When rhombohedral MnSnF6 in R-3 is calculated with r²SCAN+U, the me* (DOS) is 0.62 m₀, the Nc at room temperature is 1.2e+19 cm⁻³, the energy separation to the next conduction band of the same spin is 1.43 eV, the hole effective mass mh* is 3.7 m₀, the valence-band density-of-states effective mass is 5.6 m₀ and the valence band effective density of states Nv at room temperature is 3.3e+20 cm⁻³. We ran DFT (r2SCAN) on monoclinic Y2ScAg6 in C2/m and found that its plasma energy ħω_p is 3.10 eV, its rms Fermi velocity ⟨v_F²⟩^(1/2) is 3.84 ×10⁵ m/s, its bulk resistivity × electron mean free path is 21.6 ×10⁻¹⁶ Ω m², its minimum unscreened plasma frequency is 2.85 eV, its maximum plasma frequency is 3.30 eV and its best-axis ρλ is 20.0 ×10⁻¹⁶ Ω m².